Computed values

Task: estimate the G0W0@ωB97X-D3(BJ)//ωB97X-D3(BJ) result for gaseous Ag(PMe3) (name: (trimethylphosphine)silver) (remark: not checked against measurements).
Answer: binding energy of occupied level 13 (counted from the highest, with levels of like energy grouped) 23.1 eV and binding energy of occupied level 14 (counted from the highest, with levels of like energy grouped) 24.9 eV

Q: What does G0W0@ωB97X-D3(BJ)//ωB97X-D3(BJ) give for gaseous SeH(OSiMe3) (name: hydrido(trimethylsiloxo)selenium) (remark: not checked against measurements)?
A: The binding energy of occupied level 13 (counted from the highest, with levels of like energy grouped) is 22.1 eV, the binding energy of occupied level 14 (counted from the highest, with levels of like energy grouped) is 22.2 eV, the binding energy of occupied level 15 (counted from the highest, with levels of like energy grouped) is 23.1 eV and the binding energy of occupied level 16 (counted from the highest, with levels of like energy grouped) is 30.4 eV.

Task: estimate the G0W0@ωB97X-D3(BJ)//ωB97X-D3(BJ) result for gaseous SiMe3(StBu) (name: (tert-butanethiolato)trimethylsilane).
Answer: binding energy of occupied level 13 (counted from the highest, with levels of like energy grouped) 16.0 eV and binding energy of occupied level 14 (counted from the highest, with levels of like energy grouped) 18.0 eV

Task: estimate the G0W0@ωB97X-D3(BJ)//ωB97X-D3(BJ) result for gaseous Si(NSi2H6) (name: (disilylamido)silicon) (remark: not checked against measurements).
Answer: binding energy of occupied level 13 (counted from the highest, with levels of like energy grouped) 26.2 eV

Task: estimate the G0W0@ωB97X-D3(BJ)//ωB97X-D3(BJ) result for gaseous Rh(C5Me5)(cod) (name: (1,5-cyclooctadiene)(pentamethylcyclopentadienyl)rhodium) (remark: not checked against measurements).
Answer: binding energy of occupied level 13 (counted from the highest, with levels of like energy grouped) 12.7 eV, binding energy of occupied level 14 (counted from the highest, with levels of like energy grouped) 13.2 eV, binding energy of occupied level 15 (counted from the highest, with levels of like energy grouped) 13.5 eV, binding energy of occupied level 16 (counted from the highest, with levels of like energy grouped) 13.8 eV, binding energy of occupied level 17 (counted from the highest, with levels of like energy grouped) 14.2 eV and binding energy of occupied level 18 (counted from the highest, with levels of like energy grouped) 14.4 eV

Q: What does G0W0@ωB97X-D3(BJ)//ωB97X-D3(BJ) give for gaseous GeCl2(thf) (name: dichloro(tetrahydrofuran)germanium)?
A: The binding energy of occupied level 13 (counted from the highest, with levels of like energy grouped) is 15.8 eV, the binding energy of occupied level 14 (counted from the highest, with levels of like energy grouped) is 15.9 eV, the binding energy of occupied level 15 (counted from the highest, with levels of like energy grouped) is 16.3 eV, the binding energy of occupied level 16 (counted from the highest, with levels of like energy grouped) is 17.9 eV and the binding energy of occupied level 17 (counted from the highest, with levels of like energy grouped) is 18.4 eV.

Task: estimate the G0W0@ωB97X-D3(BJ)//ωB97X-D3(BJ) result for gaseous Ir(thd)(CO)2 (name: dicarbonyl(2,2,6,6-tetramethyl-3,5-heptanedionato)iridium) (remark: not checked against measurements).
Answer: binding energy of occupied level 13 (counted from the highest, with levels of like energy grouped) 13.5 eV, binding energy of occupied level 14 (counted from the highest, with levels of like energy grouped) 13.9 eV, binding energy of occupied level 15 (counted from the highest, with levels of like energy grouped) 13.9 eV, binding energy of occupied level 16 (counted from the highest, with levels of like energy grouped) 14.3 eV, binding energy of occupied level 17 (counted from the highest, with levels of like energy grouped) 14.8 eV and binding energy of occupied level 18 (counted from the highest, with levels of like energy grouped) 15.3 eV

Task: estimate the G0W0@ωB97X-D3(BJ)//ωB97X-D3(BJ) result for gaseous Ta(NtBu)H (name: (tert-butylimido)hydridotantalum) (remark: not checked against measurements; a ground state's spin is unsure; spin-contaminated; lacks the spin-orbit correction).
Answer: binding energy of occupied level 13 (counted from the highest, with levels of like energy grouped) 26.6 eV